{"compound": "hexagonal HfTi2Nb6WSe16", "space_group": "P-6m2, No. 187", "method": "r2SCAN+rVV10", "formation enthalpy [eV/atom]": -1.1}
{"compound": "tetragonal NbVO5", "space_group": "I-4, No. 82", "method": "r²SCAN", "bulk modulus B [GPa]": 47}